Measurements on As2GeZn (chalcopyrite, I-42d) find an electron affinity of 4.2 eV. At the r2SCAN level, a chalcopyrite As2GeZn(101) slab (top layer a half-occupied layer of As, then Zn, As and Ge, from the bulk band edges) shows a conduction band minimum below the vacuum level of 4.07 eV.

According to r2SCAN+rVV10, a C10H18Cu2N4O10(01-1) slab in #2 (top layer H, then H, a half-occupied layer of H and N, from the bulk band edges) has a conduction band minimum below the vacuum level of 3.29 eV.

According to HSE06, a CaLiMgN3Si(11-1) slab in #12 (top layer CaN, then LiMg, from the bulk band edges) has a conduction band minimum below the vacuum level of -0.61 eV.

At the r2SCAN level, the (010) surface of Li2SnTeO6 in Pnn2 (ending in O over 2 O, from the bulk band edges) shows a conduction band minimum below the vacuum level of 5.01 eV.